CdO [Fm-3m], point defect Lu_Cd, 6.25% Lu-doped by LDA -> electronic density of states near the Fermi level (within about 0.4 eV) 0.041 states/eV per atom
YHf2Rh3 [P4/mmm], neutral Rh-on-Hf antisite, 24-atom cell by HSE06 -> electronic density of states near the Fermi level (within about 0.4 eV) 0.506 states/eV per atom
ZrTi3Zn8 [P3m1] by HSE06 -> electronic density of states near the Fermi level (within about 0.4 eV) 0.341 states/eV per atom, electron spin polarization in an energy window around E_F -8.28 %, maximum site-projected spin moment 1.541 μB
Ti8Al2C3N3 [P-3m1], Ga substituting for Al, 25% Ga by OFR2 -> electronic density of states near the Fermi level (within about 0.4 eV) 0.326 states/eV per atom
Cr2TaNbC4 [R-3m], W substituting for Nb, 1 in 4 by AM05 -> electronic density of states near the Fermi level (within about 0.4 eV) 0.606 states/eV per atom, electron spin polarization in an energy window around E_F 34.40 %, maximum site-projected spin moment 1.723 μB
FeZnSnO4 [Imma] by r2SCAN+rVV10 -> electronic density of states near the Fermi level (within about 0.4 eV) 0.172 states/eV per atom, electron spin polarization in an energy window around E_F -89.47 %, maximum site-projected spin moment 3.598 μB
Ti2PtPdIn2 [P-6m2], Zn substituting for In (next to 3 Pd, 2 Pt and 6 Ti), 1 in 12 by HSE06 -> electronic density of states near the Fermi level (within about 0.4 eV) 0.461 states/eV per atom
TiCo2Pt [P4/mmm] by PBEsol -> electronic density of states near the Fermi level (within about 0.4 eV) 1.001 states/eV per atom
Rh7Ga [Fm-3m], point defect v_Rh× (next to 12 Rh), calculated in a cell of 32 atoms by r2SCAN+SOC -> electronic density of states near the Fermi level (within about 0.4 eV) 1.027 states/eV per atom
Pd20Te7 [R-3], point defect Cu_Pd (site 3 of 4), 1 out of 20 by HSE06 -> electronic density of states near the Fermi level (within about 0.4 eV) 0.326 states/eV per atom
Sc3Co2Al4 [P-6], point defect Co_Al× (11-fold site), calculated in a cell of 27 atoms by HSE06 -> electronic density of states near the Fermi level (within about 0.4 eV) 0.449 states/eV per atom, electron spin polarization in an energy window around E_F -14.44 %, net magnetic moment of the simulation cell (spin only) 3.914 μB, maximum site-projected spin moment 1.744 μB
Sn7Ge2Si5 [Imm2] by r2SCAN+SOC -> electronic density of states near the Fermi level (within about 0.4 eV) 0.097 states/eV per atom
Rh2CuGe [Fm-3m], point defect v_Ge×, calculated in a cell of 32 atoms by LDA -> electronic density of states near the Fermi level (within about 0.4 eV) 0.817 states/eV per atom
Zr5C2N3 [I4/mmm] by r2SCAN -> electronic density of states near the Fermi level (within about 0.4 eV) 0.260 states/eV per atom
Hf2Zr2NbS10 [P3m1] by optB88-vdW -> electronic density of states near the Fermi level (within about 0.4 eV) 0.203 states/eV per atom
Y2ScAs2 [P4/mbm], point defect v_Sc×, calculated in a cell of 30 atoms by HLE17 -> electronic density of states near the Fermi level (within about 0.4 eV) 0.793 states/eV per atom
Sc5Ga3 [C2/m] by vdW-DF-C09 -> electronic density of states near the Fermi level (within about 0.4 eV) 0.957 states/eV per atom
FeAg3C6N6 [P-31m], point defect P_C, 1 out of 12 by vdW-DF2 -> electronic density of states near the Fermi level (within about 0.4 eV) 0.295 states/eV per atom, electron spin polarization in an energy window around E_F -34.58 %, net magnetic moment of the simulation cell (spin only) 0.998 μB, maximum site-projected spin moment 0.717 μB
Sc4RuAg3 [P4/mmm], point defect v_Ag× (next to 5 Ag, 1 Ru and 8 Sc), calculated in a cell of 32 atoms by r2SCAN+SOC -> electronic density of states near the Fermi level (within about 0.4 eV) 0.749 states/eV per atom
Mg14MnBi [P-6m2] by PBEsol -> electronic density of states near the Fermi level (within about 0.4 eV) 0.489 states/eV per atom, electron spin polarization in an energy window around E_F -21.47 %, maximum site-projected spin moment 3.784 μB
Hf4Nb2Al3C3 [C2/c], point defect H_i×, calculated in a cell of 24 atoms by HSE06 -> electronic density of states near the Fermi level (within about 0.4 eV) 0.241 states/eV per atom
CoAl3 [P42/mnm], point defect Al_Co×, calculated in a cell of 32 atoms by rMS-RPBEl -> electronic density of states near the Fermi level (within about 0.4 eV) 0.359 states/eV per atom
CeIrIn5 [P4/mmm] by HSE06 -> electronic density of states near the Fermi level (within about 0.4 eV) 0.300 states/eV per atom, electron spin polarization in an energy window around E_F -3.28 %, maximum site-projected spin moment 0.981 μB
LaZrCo10 [Pmmm], point defect H_i×, calculated in a cell of 24 atoms by r2SCAN -> electronic density of states near the Fermi level (within about 0.4 eV) 0.938 states/eV per atom, electron spin polarization in an energy window around E_F -65.95 %, net magnetic moment of the simulation cell (spin only) 29.19 μB, maximum site-projected spin moment 1.735 μB
ZrTi2Al5 [I4/mmm], point defect Sn_Al (next to 8 Al and 4 Zr), 1 out of 25 by HSE06 -> electronic density of states near the Fermi level (within about 0.4 eV) 0.367 states/eV per atom
AgCuIn4 [Fmmm], point defect Ag_i×, calculated in a cell of 24 atoms by AM05 (remark: doubtful) -> electronic density of states near the Fermi level (within about 0.4 eV) 0.302 states/eV per atom
Mn2Si3Ge [Amm2] by r2SCAN -> electronic density of states near the Fermi level (within about 0.4 eV) 0.225 states/eV per atom, electron spin polarization in an energy window around E_F 71.62 %, largest normal-mode wavenumber at the simulation cell's Brillouin-zone center 470.8 cm-1, maximum site-projected spin moment 1.211 μB, orbital moment m_orb of the most strongly magnetic element 0.001 μB, E_mix (ref. MnSi2 and MnGe2, both I4/mmm) 50.31 meV per atom
SnGe3 [Cm], point defect Bi_Ge (site 10 of 12), 1 out of 36 by HSE06 -> electronic density of states near the Fermi level (within about 0.4 eV) 0.099 states/eV per atom
TaSn2SSe5 [P3m1], point defect Ga_Sn (next to 6 Se), 1 out of 8 by rVV10 -> electronic density of states near the Fermi level (within about 0.4 eV) 0.349 states/eV per atom
LaYCo2 [Amm2], point defect Co_i×, calculated in a cell of 28 atoms by optPBE-vdW -> electronic density of states near the Fermi level (within about 0.4 eV) 1.152 states/eV per atom, electron spin polarization in an energy window around E_F -8.20 %, net magnetic moment of the simulation cell (spin only) 1.729 μB, maximum site-projected spin moment 0.473 μB
PdPt3Ge2 [Pmc21] by HSE06 -> electronic density of states near the Fermi level (within about 0.4 eV) 0.147 states/eV per atom
Ti2AlC [R-3m], neutral C vacancy, 28-atom cell by optPBE-vdW -> electronic density of states near the Fermi level (within about 0.4 eV) 0.596 states/eV per atom